Computed values

SrTaNb₂C₆ [Cm], (010) biaxial strain, ε = -3.6% by r2SCAN => mean density of states in a window of roughly ±0.2 eV centred on EF 0.395 states/eV per atom
Ru₂PdNiSi₈ [P2/m] by r2SCAN => D_calc 5.592 g/cc, avg. NN distance rNN 2.379 Å, a-axis lattice constant 6.937 Å, unit-cell parameter b 3.874 Å, lattice parameter c 7.016 Å, β angle of the conventional unit cell 111.2 deg
marcasite FeS2 [Pnnm] by r2SCAN => calculated E_gap 1.3 eV
Rb₂NiF₅ [Cmcm] by r2SCAN => maximum local spin moment 0.870 μB
ordered Sn₀.₅Ge₀.₅S₂, 2D sheet, -2% in-plane uniaxial strain perpendicular to the shortest lattice vector by MS2 => ionisation energy 6.8 eV
SiGe7 [P3m1], -3% uniaxial strain along [0001] by PBEsol => tension-positive uniaxial stress -4.324 GPa
Cu3In5Sn3Sb [Amm2] by LDA => V/N 23 Å^3/atom
BP [P6̄m2] by LDA => calculated E_gap 0.5 eV [experiment: BP (adamantine, F-43m): band gap = 2.0 eV (300 K)]